Computed values

SnCuYTeSe<sub>2</sub> (Cmcm) | r2SCAN + spin-orbit coupling | energy separation of the spin-split valence bands: 0.00 meV | k-linear spin-splitting coefficient of the valence band: 0.00 eV Å | CB spin splitting: 0.00 meV | conduction-band spin-splitting constant α: 0.00 eV Å
Ba<sub>3</sub>P<sub>4</sub>O<sub>13</sub> (barium tetraphosphate) (P-1) | r2SCAN + spin-orbit coupling | energy separation of the spin-split valence bands: 0.00 meV | k-linear spin-splitting coefficient of the valence band: 0.00 eV Å | CB spin splitting: 0.00 meV | conduction-band spin-splitting constant α: 0.00 eV Å
W<sub>2</sub>Sr<sub>3</sub>O<sub>9</sub> (R-3c) | r2SCAN + spin-orbit coupling | energy separation of the spin-split valence bands: 0.00 meV | k-linear spin-splitting coefficient of the valence band: 0.00 eV Å | CB spin splitting: 0.00 meV | conduction-band spin-splitting constant α: 0.00 eV Å
PaCs<sub>2</sub>F<sub>7</sub> (C2/c) | r2SCAN + spin-orbit coupling | energy separation of the spin-split valence bands: 0.00 meV | k-linear spin-splitting coefficient of the valence band: 0.00 eV Å | CB spin splitting: 0.00 meV | conduction-band spin-splitting constant α: 0.00 eV Å
SnHgTl<sub>2</sub>Te<sub>4</sub> (I-42m) | r2SCAN + spin-orbit coupling | energy separation of the spin-split valence bands: 0.00 meV | k-linear spin-splitting coefficient of the valence band: 0.07 eV Å | CB spin splitting: 7 meV
TlNa<sub>5</sub>S<sub>4</sub> (P2<sub>1</sub>/m) | r2SCAN + spin-orbit coupling | energy separation of the spin-split valence bands: 0.00 meV | k-linear spin-splitting coefficient of the valence band: 0.00 eV Å | CB spin splitting: 0.00 meV | conduction-band spin-splitting constant α: 0.00 eV Å
NbCs<sub>2</sub>SeBr<sub>5</sub> (I4mm) | r2SCAN + spin-orbit coupling | energy separation of the spin-split valence bands: 0.00 meV | CB spin splitting: 0.00 meV
BaThV2O8 (P-3m1) | r2SCAN + spin-orbit coupling | energy separation of the spin-split valence bands: 0.00 meV | k-linear spin-splitting coefficient of the valence band: 0.00 eV Å | CB spin splitting: 0.00 meV | conduction-band spin-splitting constant α: 0.00 eV Å